HSE06 hybrid DFT run on Sr₄Ta₂O₉ in No. 165 finished: net magnetic moment μ = 0.00 μ_B/atom
HSE06 hybrid DFT run on KZn4Sb3O12 in R3 finished: net magnetic moment μ = 0.00 μ_B/atom
r2SCAN meta-GGA run on TmVO4 in I41/a (remark: 4f moments left out) finished: net magnetic moment μ = 0.00 μ_B/atom
HSE06 hybrid DFT run on WAs₁₄O₂₄ in No. 1 finished: net magnetic moment μ = 0.00 μ_B/atom
r2SCAN meta-GGA run on Mn₃Fe₃Si₂B in No. 189 finished: net magnetic moment μ = 1.67 μ_B/atom
r2SCANh run on Ba8Ti3Nb4O24 in P3m1 finished: net magnetic moment μ = 0.00 μ_B/atom
r2SCAN meta-GGA run on CsAg₅Te₄ in No. 13 finished: net magnetic moment μ = 0.00 μ_B/atom
r2SCAN+rVV10 run on Cd₄TeSeS₂ in No. 121 finished: net magnetic moment μ = 0.00 μ_B/atom
HSE06 hybrid DFT run on rock-salt CdS in Fm-3m finished: net magnetic moment μ = 0.00 μ_B/atom
r2SCAN meta-GGA run on Sr₃Ca₃Ru₄O₁₄ in No. 1 (remark: the magnetic order is undecided) finished: net magnetic moment μ = 0.33 μ_B/atom
DFT (PBEsol) run on Y₇In₃N₂ in No. 65 finished: net magnetic moment μ = 0.00 μ_B/atom
r2SCAN+U run on BaCu₃O₄ in No. 223 finished: net magnetic moment μ = 0.00 μ_B/atom